With r²SCAN, we obtain for Zr$_3$TiO$_8$ in I$\bar{4}$2m, #121 a ⟨V$_{Bader}$⟩(Zr) of 9.8 Å³, a ⟨V$_{Bader}$⟩(Ti) of 7.3 Å³ and a ⟨V$_{Bader}$⟩(O) of 12.0 Å³.
Calculations on Fe$_2$(SeO$_3$)$_3$·H$_2$O in P2$_1$/c, #14 with r2SCAN+U yield a ⟨V$_{Bader}$⟩(Fe) of 7.7 Å³, a ⟨V$_{Bader}$⟩(H) of 2.3 Å³, a ⟨V$_{Bader}$⟩(Se) of 16.5 Å³ and a ⟨V$_{Bader}$⟩(O) of 15.1 Å³.
With r²SCAN, we obtain for CaIrZnSi$_2$ in I$\bar{4}$m2, #119 a ⟨V$_{Bader}$⟩(Ca) of 12.8 Å³, a ⟨V$_{Bader}$⟩(Ir) of 24.4 Å³, a ⟨V$_{Bader}$⟩(Zn) of 13.4 Å³ and a ⟨V$_{Bader}$⟩(Si) of 16.8 Å³.
Calculations on La$_2$Ni$_5$Pt$_5$ in Pmmm, #47 with r²SCAN yield a ⟨V$_{Bader}$⟩(La) of 19.6 Å³, a ⟨V$_{Bader}$⟩(Ni) of 13.0 Å³ and a ⟨V$_{Bader}$⟩(Pt) of 19.0 Å³.
With r²SCAN, we obtain for Ti$_5$Mo$_4$Zn in P4/mmm, #123 a ⟨V$_{Bader}$⟩(Ti) of 10.8 Å³, a ⟨V$_{Bader}$⟩(Mo) of 21.1 Å³ and a ⟨V$_{Bader}$⟩(Zn) of 18.9 Å³.
With r²SCAN, we obtain for LaZn$_5$Al$_7$ in Imm2, #44 a ⟨V$_{Bader}$⟩(La) of 22.3 Å³, a ⟨V$_{Bader}$⟩(Zn) of 17.3 Å³ and a ⟨V$_{Bader}$⟩(Al) of 15.7 Å³.
With r²SCAN, we obtain for Hf$_3$Ir$_2$AuAl$_3$ in P$\bar{6}$2m, #189 a ⟨V$_{Bader}$⟩(Hf) of 13.5 Å³, a ⟨V$_{Bader}$⟩(Ir) of 29.7 Å³, a ⟨V$_{Bader}$⟩(Au) of 30.6 Å³ and a ⟨V$_{Bader}$⟩(Al) of 8.6 Å³.
With r²SCAN, we obtain for Ca$_3$Si$_2$P$_4$ in P2$_1$/c, #14 a ⟨V$_{Bader}$⟩(Ca) of 14.0 Å³, a ⟨V$_{Bader}$⟩(Si) of 11.1 Å³ and a ⟨V$_{Bader}$⟩(P) of 33.1 Å³.
With r²SCAN, we obtain for MgNi2Si in P63/mmc a ⟨V$_{Bader}$⟩(Mg) of 5.5 Å³, a ⟨V$_{Bader}$⟩(Ni) of 15.9 Å³ and a ⟨V$_{Bader}$⟩(Si) of 15.3 Å³.
With r²SCAN, we obtain for Pt$_2$AgAu in R$\bar{3}$m, #166 a ⟨V$_{Bader}$⟩(Pt) of 17.0 Å³, a ⟨V$_{Bader}$⟩(Ag) of 14.7 Å³ and a ⟨V$_{Bader}$⟩(Au) of 16.1 Å³.
With r²SCAN, we obtain for La2IrGe3 in Fmmm a ⟨V$_{Bader}$⟩(La) of 22.2 Å³, a ⟨V$_{Bader}$⟩(Ir) of 26.8 Å³ and a ⟨V$_{Bader}$⟩(Ge) of 22.3 Å³.
Calculations on Nb$_2$V$_2$C$_3$ in C2/m, #12 with r²SCAN yield a ⟨V$_{Bader}$⟩(Nb) of 12.9 Å³, a ⟨V$_{Bader}$⟩(V) of 10.0 Å³ and a ⟨V$_{Bader}$⟩(C) of 11.3 Å³.
Calculations on Zr$_8$In in I4/mmm, #139 with r²SCAN yield a ⟨V$_{Bader}$⟩(Zr) of 22.2 Å³ and a ⟨V$_{Bader}$⟩(In) of 29.1 Å³.
Calculations on PdAg$_3$ in Pmmn, #59 with r²SCAN yield a ⟨V$_{Bader}$⟩(Pd) of 17.3 Å³ and a ⟨V$_{Bader}$⟩(Ag) of 16.4 Å³.
Calculations on Ti$_2$Pd$_2$Cu$_2$InAl in P$\bar{4}$m2, #115 with r²SCAN yield a ⟨V$_{Bader}$⟩(Ti) of 10.3 Å³, a ⟨V$_{Bader}$⟩(Pd) of 21.3 Å³, a ⟨V$_{Bader}$⟩(Cu) of 15.4 Å³, a ⟨V$_{Bader}$⟩(In) of 17.7 Å³ and a ⟨V$_{Bader}$⟩(Al) of 8.1 Å³.
Calculations on Y$_2$Rh$_4$GaGe$_3$ in P$\bar{4}$m2, #115 with r²SCAN yield a ⟨V$_{Bader}$⟩(Y) of 15.4 Å³, a ⟨V$_{Bader}$⟩(Rh) of 20.3 Å³, a ⟨V$_{Bader}$⟩(Ga) of 14.3 Å³ and a ⟨V$_{Bader}$⟩(Ge) of 16.3 Å³.
With r²SCAN, we obtain for ThNiIn in P$\bar{6}$2m, #189 a ⟨V$_{Bader}$⟩(Th) of 23.8 Å³, a ⟨V$_{Bader}$⟩(Ni) of 18.4 Å³ and a ⟨V$_{Bader}$⟩(In) of 22.1 Å³.
Calculations on Ca$_8$Cu$_2$Ga in Cm, #8 with r²SCAN yield a ⟨V$_{Bader}$⟩(Ca) of 20.8 Å³, a ⟨V$_{Bader}$⟩(Cu) of 56.9 Å³ and a ⟨V$_{Bader}$⟩(Ga) of 65.3 Å³.
With r²SCAN, we obtain for Ta$_5$Mo$_4$Fe in P4/mmm, #123 a ⟨V$_{Bader}$⟩(Ta) of 15.4 Å³, a ⟨V$_{Bader}$⟩(Mo) of 17.6 Å³ and a ⟨V$_{Bader}$⟩(Fe) of 14.9 Å³.
Calculations on Ba3H5I in Cmcm with r²SCAN yield a ⟨V$_{Bader}$⟩(Ba) of 27.5 Å³, a ⟨V$_{Bader}$⟩(H) of 13.3 Å³ and a ⟨V$_{Bader}$⟩(I) of 48.6 Å³.
With r²SCAN, we obtain for Ba$_8$IrPdPt$_2$ in Cmmm, #65 a ⟨V$_{Bader}$⟩(Ba) of 40.9 Å³, a ⟨V$_{Bader}$⟩(Ir) of 47.6 Å³, a ⟨V$_{Bader}$⟩(Pd) of 47.7 Å³ and a ⟨V$_{Bader}$⟩(Pt) of 47.6 Å³.
With r2SCAN+rVV10, we obtain for Ti$_3$SbTe$_3$ in P6$_3$/m, #176 a ⟨V$_{Bader}$⟩(Ti) of 11.5 Å³, a ⟨V$_{Bader}$⟩(Sb) of 30.1 Å³ and a ⟨V$_{Bader}$⟩(Te) of 37.6 Å³.
With r2SCAN+U, we obtain for MgFe$_2$AsO$_4$ in C2/c, #15 a ⟨V$_{Bader}$⟩(Mg) of 5.1 Å³, a ⟨V$_{Bader}$⟩(Fe) of 9.9 Å³, a ⟨V$_{Bader}$⟩(As) of 14.6 Å³ and a ⟨V$_{Bader}$⟩(O) of 12.6 Å³.
Calculations on Fe2NiGe2 in Pmma with r²SCAN yield a ⟨V$_{Bader}$⟩(Fe) of 10.9 Å³, a ⟨V$_{Bader}$⟩(Ni) of 12.2 Å³ and a ⟨V$_{Bader}$⟩(Ge) of 15.9 Å³.